Computed values

amorphous InGaZnO4 film surface with an areal OH density of 6.9/nm², reaction MoO2Cl2 → MoO2Cl* + Cl* at a full inhibitor layer of butanethiol (bound by BuSH + OH* → C4H9S* + H2O; 5.2 per nm²), 1.16 nm² of surface per supercell; rev-vdW-DF2//r2SCAN+rVV10 (remark: not checked against measurements; one patch of a glass that a learned potential made; the slab has a lower form); reaction energy (from the separated reactants to the adsorbed products) 0.28 eV
methylated amorphous SiO2 with 2.8 × 10¹⁴ Si-CH3/cm² and 1.4 × 10¹⁴ OH/cm² (SiOCH model), reaction O-H* + Si2Cl6 → O-SiCl3* + SiHCl3, at a gas pressure of 10 Pa, in a 1.45 nm² simulation cell; transition-state theory on ωB97M-V//r2SCAN+rVV10 (remark: r2SCAN+rVV10 missed its lab check on sticking probabilities; one patch of a glass that a learned potential made; the slab may have a lower form; with estimated vibrations); log10 of the rate constant of the reaction from the adsorbed state in s⁻¹ (250 °C) -3.8